[PW91] CdO (cadmium oxide) [Fm-3m]: near-Fermi-level density of states (DOS, window half-width ≈ 0.2 eV) = 0.036 states/eV per atom
[GGA-PBEsol] TiVGe4 [F222], (110) surface, 8.5 Å thin film: surface energy σ = 1.8 J/m2
[GGA-PBE] CuSe2 [Pnnm], In substituting for Cu, 1 in 8: near-Fermi-level density of states (DOS, window half-width ≈ 0.4 eV) = 0.417 states/eV per atom
[EAM (force field)] FePtNi [P3m1]: bulk modulus B0 = 170 GPa